{"formula": "amorphous Al2O3 surface with an OH density of 7.2 nm⁻²", "case": "benzaldehyde adsorbed, 1.11 nm² periodic slab model", "xc": "transition-state theory on ωB97M-V//r2SCAN+rVV10", "remark": "not checked against measurements; one patch of a glass that a learned potential made; the slab has a lower form", "Arrhenius activation energy Ea,des for desorption of the intact molecule, T = 250 °C [eV]": 1.11, "log10 of the rate coefficient for molecular desorption in s⁻¹ at 150 °C": 4.6, "log10 of the rate coefficient for molecular desorption in s⁻¹ at 250 °C": 7.2, "log10 of the rate coefficient for molecular desorption in s⁻¹ at 350 °C": 8.9, "log10 of the rate coefficient for molecular desorption in s⁻¹ at 450 °C": 10.1}
{"formula": "pristine Ru(0001)", "case": "tetrakis(dimethylamido)hafnium adsorbed on a full inhibitor layer of CF3COOH (bound by CF3COOH → C2O2F3* + ½ H2; 6.3 per nm²), less one molecule per cell,, 1.57 nm² periodic slab model", "xc": "transition-state theory on optB88-vdW//r2SCAN+rVV10", "remark": "not checked against measurements; the adsorbed precursor is ionized, so this holds only at about one per cell; with estimated vibrations", "Arrhenius activation energy Ea,des for desorption of the intact molecule, T = 250 °C [eV]": 1.00, "log10 of the rate coefficient for molecular desorption in s⁻¹ at 150 °C": 7.2, "log10 of the rate coefficient for molecular desorption in s⁻¹ at 250 °C": 9.5, "log10 of the rate coefficient for molecular desorption in s⁻¹ at 350 °C": 11.0}
{"formula": "bare W(110)", "case": "MoCl5 adsorbed on a full inhibitor layer of CF3COOH (bound by CF3COOH → C2OF3* + O* + ½ H2; 3.4 per nm²), less one molecule per cell,, 1.48 nm² cell", "xc": "transition-state theory on r2SCAN+rVV10", "remark": "not checked against measurements; with estimated vibrations", "Arrhenius activation energy Ea,des for desorption of the intact molecule, T = 400 °C [eV]": 2.57, "base-10 logarithm of the Arrhenius A factor for non-dissociative desorption in s⁻¹ at 400 °C": 18.7, "log10 of the rate coefficient for molecular desorption in s⁻¹ at 250 °C": -6.1, "log10 of the rate coefficient for molecular desorption in s⁻¹ at 400 °C": -0.5, "log10 of the rate coefficient for molecular desorption in s⁻¹ at 550 °C": 2.9}
{"formula": "clean TiN(100) surface", "case": "butyl(dimethylamino)dimethylsilane adsorbed, 1.16 nm² periodic slab model", "xc": "transition-state theory on rev-vdW-DF2//r2SCAN+rVV10", "remark": "not checked against measurements; crowded by its periodic images", "Arrhenius activation energy Ea,des for desorption of the intact molecule, T = 250 °C [eV]": 1.16, "log10 of the rate coefficient for molecular desorption in s⁻¹ at 150 °C": 6.7, "log10 of the rate coefficient for molecular desorption in s⁻¹ at 250 °C": 9.3, "log10 of the rate coefficient for molecular desorption in s⁻¹ at 350 °C": 11.1, "log10 of the rate coefficient for molecular desorption in s⁻¹ at 450 °C": 12.4}
{"formula": "β-Si3N4(0001) with 6.0 OH/nm² and 6.0 NH/nm²", "case": "(1-ethyl-1,4-cyclohexadiene)(ethylbenzene)ruthenium adsorbed, 1.50 nm² periodic slab model", "xc": "transition-state theory on HSE06-D3(BJ)//r2SCAN+rVV10", "remark": "not checked against measurements; the slab has a lower form", "Arrhenius activation energy Ea,des for desorption of the intact molecule, T = 250 °C [eV]": 0.83, "log10 of the rate coefficient for molecular desorption in s⁻¹ at 150 °C": 8.4, "log10 of the rate coefficient for molecular desorption in s⁻¹ at 250 °C": 10.4, "log10 of the rate coefficient for molecular desorption in s⁻¹ at 350 °C": 11.6, "log10 of the rate coefficient for molecular desorption in s⁻¹ at 450 °C": 12.5}
{"formula": "methylated amorphous SiO2 as a model for SiOCH, with 2.8 Si–CH3 nm⁻² and 1.4 OH nm⁻²", "case": "bis(diethylamino)silane adsorbed, 1.45 nm² periodic slab model", "xc": "transition-state theory on ωB97M-V//r2SCAN+rVV10", "remark": "not checked against measurements; one patch of a glass that a learned potential made; the slab may have a lower form", "Arrhenius activation energy Ea,des for desorption of the intact molecule, T = 250 °C [eV]": 0.96, "log10 of the rate coefficient for molecular desorption in s⁻¹ at 150 °C": 8.0, "log10 of the rate coefficient for molecular desorption in s⁻¹ at 250 °C": 10.3, "log10 of the rate coefficient for molecular desorption in s⁻¹ at 350 °C": 11.7, "log10 of the rate coefficient for molecular desorption in s⁻¹ at 450 °C": 12.8}
{"formula": "hydroxylated m-ZrO2(-111) slab carrying 4.5 bridging OH per nm²", "case": "MoO2Cl2 adsorbed on a full inhibitor layer of (dimethylamino)trimethylsilane (bound by SiMe3(NMe2) + H* → SiC3H9* + C2H7N; 3.0 per nm²), less one molecule per cell,, 1.33 nm² periodic slab model", "xc": "transition-state theory on HSE06-D3(BJ)//r2SCAN+rVV10", "remark": "not checked against measurements; with estimated vibrations", "Arrhenius activation energy Ea,des for desorption of the intact molecule, T = 400 °C [eV]": 2.18, "log10 of the rate coefficient for molecular desorption in s⁻¹ at 250 °C": -2.4, "log10 of the rate coefficient for molecular desorption in s⁻¹ at 400 °C": 2.3, "log10 of the rate coefficient for molecular desorption in s⁻¹ at 550 °C": 5.3}
{"formula": "bare C54 TiSi2(001) surface", "case": "HfCl4 adsorbed on a full inhibitor layer of butylphosphonic acid (bound by BuPO3H2 → PC4H10O3* + H*; 3.8 per nm²), 1.57 nm² periodic slab model", "xc": "transition-state theory on r2SCAN+rVV10", "remark": "not checked against measurements; the slab has a lower form; with estimated vibrations", "Arrhenius activation energy Ea,des for desorption of the intact molecule, T = 250 °C [eV]": 1.24, "base-10 logarithm of the Arrhenius A factor for non-dissociative desorption in s⁻¹ at 250 °C": 17.6, "log10 of the rate coefficient for molecular desorption in s⁻¹ at 150 °C": 2.8, "log10 of the rate coefficient for molecular desorption in s⁻¹ at 250 °C": 5.7, "log10 of the rate coefficient for molecular desorption in s⁻¹ at 350 °C": 7.6}
{"formula": "bare Cu(111)", "case": "tricarbonyl(trimethylenemethane)ruthenium adsorbed on a full inhibitor layer of 1-octanethiol (bound by OctSH → C8H17S* + ½ H2; 6.1 per nm²), less one molecule per cell,, 1.48 nm² cell", "xc": "transition-state theory on r2SCAN+rVV10", "remark": "not checked against measurements; with estimated vibrations", "Arrhenius activation energy Ea,des for desorption of the intact molecule, T = 250 °C [eV]": 0.47, "base-10 logarithm of the Arrhenius A factor for non-dissociative desorption in s⁻¹ at 250 °C": 17.6, "log10 of the rate coefficient for molecular desorption in s⁻¹ at 150 °C": 11.9, "log10 of the rate coefficient for molecular desorption in s⁻¹ at 250 °C": 13.0}
{"formula": "pristine Mo(110)", "case": "trimethylindium adsorbed on a full inhibitor layer of aniline (bound by aniline → C6H6N* + ½ H2; 2.6 per nm²), less one molecule per cell,, 1.54 nm² periodic slab model", "xc": "transition-state theory on rev-vdW-DF2//r2SCAN+rVV10", "remark": "not checked against measurements; with estimated vibrations", "Arrhenius activation energy Ea,des for desorption of the intact molecule, T = 250 °C [eV]": 1.89, "log10 of the rate coefficient for molecular desorption in s⁻¹ at 150 °C": -3.8, "log10 of the rate coefficient for molecular desorption in s⁻¹ at 250 °C": 0.5, "log10 of the rate coefficient for molecular desorption in s⁻¹ at 350 °C": 3.4}
{"formula": "a-MoO3 with 4.1 OH/nm² (Mo native oxide model)", "case": "bis(ethylcyclopentadienyl)ruthenium adsorbed, 1.46 nm² periodic slab model", "xc": "transition-state theory on HSE06-D3(BJ)//r2SCAN+rVV10", "remark": "not checked against measurements; an electron probably moves on adsorption; its electronic state is in doubt; one patch of a glass that a learned potential made; the adsorbed molecule is an ion", "Arrhenius activation energy Ea,des for desorption of the intact molecule, T = 250 °C [eV]": 1.49, "log10 of the rate coefficient for molecular desorption in s⁻¹ at 150 °C": -1.1, "log10 of the rate coefficient for molecular desorption in s⁻¹ at 250 °C": 2.4, "log10 of the rate coefficient for molecular desorption in s⁻¹ at 350 °C": 4.6, "log10 of the rate coefficient for molecular desorption in s⁻¹ at 450 °C": 6.3}
{"formula": "OH-terminated a-WO3 (4.1 OH/nm²) as a model for tungsten native oxide", "case": "MoOF4 adsorbed, 1.46 nm² periodic slab model", "xc": "transition-state theory on r2SCAN+rVV10", "remark": "not checked against measurements; one patch of a glass that a learned potential made", "Arrhenius activation energy Ea,des for desorption of the intact molecule, T = 250 °C [eV]": 0.92, "base-10 logarithm of the Arrhenius A factor for non-dissociative desorption in s⁻¹ at 250 °C": 17.1, "log10 of the rate coefficient for molecular desorption in s⁻¹ at 150 °C": 6.1, "log10 of the rate coefficient for molecular desorption in s⁻¹ at 250 °C": 8.2, "log10 of the rate coefficient for molecular desorption in s⁻¹ at 350 °C": 9.6, "log10 of the rate coefficient for molecular desorption in s⁻¹ at 450 °C": 10.6}